Simulation summary

According to rev-vdW-DF2//r2SCAN+rVV10, the ligand transfer F* + BCl3 → Cl* + BFCl2, which hands Cl to a top La atom (originally bonded to 9 F) on LaF3 surface with (0001) orientation (1.33 nm² supercell) (remark: not checked against measurements) has an adsorption energy of the unreacted molecule (negative = exothermic) of -1.07 eV, an E_rxn, isolated reactants to isolated products of -0.66 eV, a ΔE_rxn (separated reactants → adsorbed products, before desorption) of -1.01 eV and a desorption energy of the volatile product of 0.35 eV.